First-principles data

According to r2SCAN, ZnIn₄As₄Te (space group I-4, tetragonal) has a clamped-ion permittivity ε∞ computed with the r2SCAN functional of 12.27.
At the HSE06 level, Ba3AlAs3 (space group Cmce) shows a calculated minimum direct energy gap of 1.30 eV.
According to r2SCAN, PdGe (space group Cmcm) has a formation enthalpy of -0.23 eV per atom.
According to HSE06, Sr₅Ge₂Te₂ (space group Cmce, orthorhombic) has a calculated Eg of 1.35 eV.
At the r2SCAN level, Ti3Pd2Te (space group I4/mmm) shows an atomic volume of 19.9 Å^3/atom.
According to r2SCAN, Ta₃Ru₈Al₅ (space group I4/mmm, tetragonal) has a modulus of elasticity in shear of 130 GPa and a Young's modulus (Y) of 332 GPa.
According to HSEsol, Zn16Ge15Sb32Po (space group P-4) has a calculated Eg of 0.19 eV.
At the r2SCAN level, Ag₂CdSiS₄ (space group P2₁/c, monoclinic) shows a D_calc of 4.54 g/cc, an energy relative to competing phases of 25 meV/atom and a cohesive energy of 3.47 eV per atom.
At the r2SCAN level, TaMo₁₃As (space group P4/nmm, tetragonal) shows a ⟨γ⟩_Wulff of 0.62 J m-2, a largest {hkl} Wulff area fraction of 85 %, a flatness of the equilibrium crystal shape of 10.36, an elongation ratio of the Wulff shape of 1 and a Wadell sphericity of the Wulff polyhedron of 0.43.
According to r2SCAN, La₃BiSe₃ (space group P2₁3, cubic) has a D_calc of 7.02 g/cc, an energy relative to competing phases of 33 meV/atom and a cohesive energy of 5.11 eV per atom.
At the a hydrogen-like model (on r²SCAN+rVV10's band mass) level, a H interstitial in LiAs₃O₈ (space group P2₁/c, monoclinic) (remark: a hydrogen-like estimate) shows a DD-RSH-CAM depth of the defect's deepest level from the nearer band edge of 0.02 eV and an interstitial H donor level below the CBM (DD-RSH-CAM) of 0.02 eV.
At the r2SCAN level, Li₇Co₈AuC₃₂O₃₂ (space group R3m, rhombohedral) shows a formation enthalpy of -0.79 eV per atom.
According to r2SCAN, TiCoCu₂ (space group Pmmn, orthorhombic) has a modulus of elasticity in shear of 58 GPa and a Young's modulus (Y) of 156 GPa.
According to r2SCAN, Te₂O₅ (ditellurium pentoxide) (space group P2₁, monoclinic) has an incompressibility of 52 GPa.
According to r2SCAN, NaZn13-type BaCu₁₃ has an atomic volume of 13.9 Å^3/atom.
At the r2SCAN level, CsHf₁₂B₂₇ (space group P6/mmm, hexagonal) shows a D_calc of 9.94 g/cc, an energy relative to competing phases of 63 meV/atom, a cohesive energy of 7.00 eV per atom and a total density of states (TDOS) at EF of 0.12 per eV per atom.
According to r2SCAN, TiW₂C₃ (space group P6₃/mmc, hexagonal) has a D_calc of 12.26 g/cc, an energy relative to competing phases of -9 meV/atom, a cohesive energy of 7.72 eV per atom and a total density of states (TDOS) at EF of 0.13 per eV per atom.
According to r2SCAN, a (111)-oriented ReMnB₄ surface (space group Pmma, orthorhombic) has a surface energy per unit area of 3.23 J m-2.
At the HSEsol level, LiYH₄ (space group Pban, orthorhombic) shows a calculated Eg of 3.07 eV.
At the the study of adsorption in the RPA (on RPBE's orbitals and structures) level, a (010)-oriented Mg₅NbRh₄ surface (space group Cmmm, orthorhombic) (sites: 2) shows an E_top − E_other for CO (RPA, most favorable other site) of -0.02 eV.
According to r2SCAN, Hf4AsN4Te (space group Pmmm) has a formation enthalpy of -1.57 eV per atom.
At the r2SCAN level, PdPt₃As₅P₃ (space group R3, rhombohedral) shows a formation enthalpy of -0.57 eV per atom.
According to r2SCAN, InTiMo₂O₆ (space group Amm2, orthorhombic) has a magnetization M of 0.00 μB/atom.
According to r2SCAN, a (111)-oriented surface of InCl (indium(I) chloride) (space group Cmcm, orthorhombic) has a surface energy per unit area of 0.10 J m-2.